Computed values

TiAlTa2C4 (space group P2/m), neutral Ta_Ti, pure-element reservoirs, 32-atom supercell / HSE06 (remark: doubtful: it includes the strain energy of another functional's geometry) / defect formation energy 0.60 eV
ZnIn2Se4 (space group P-42m), neutral Zn_In, pure-element reservoirs, 28-atom supercell / SevenNet-0 (machine-learned potential) / defect formation energy 0.35 eV
Hf2RuSi2 (space group C2/m), neutral V_Hf (16-fold site), pure-element reservoirs, 30-atom supercell / LDA (remark: doubtful: it includes the strain energy of another functional's geometry) / defect formation energy 4.10 eV
Au2In6Sn (space group P-3m1), neutral Au vacancy, 36-atom cell, from the pure elements / BEEF-vdW (remark: doubtful: it includes the strain energy of another functional's geometry) / defect formation energy 0.59 eV
Mg3Y3PtCuZn (space group P3), neutral V_Y, pure-element reservoirs, 27-atom supercell / PBEsol / defect formation energy 2.79 eV
TiWP2 (space group P-3m1), neutral Ti_W, pure-element reservoirs, 36-atom supercell / r²SCAN+SOC / defect formation energy -1.69 eV
Mn4Co5Ni (space group P4/mmm), neutral Ni_Mn (14-fold site), pure-element reservoirs, 40-atom supercell / MACE-MPA-0 (machine-learned potential) / defect formation energy 0.54 eV
ZnFePO5 (space group P-1), neutral V_O (site 4 of 5), pure-element reservoirs, 32-atom supercell / HSE06 (remark: doubtful: it includes the strain energy of another functional's geometry) / defect formation energy 4.47 eV